At the PBEsol level, Sn2GeSi3N8 (Pm) shows an atomic volume of 12.4 Å^3/atom.

According to PBE, Al7As4Sb3 (R3m) (+1% equibiaxial strain in (0001)) has an atomic volume of 26.7 Å^3/atom.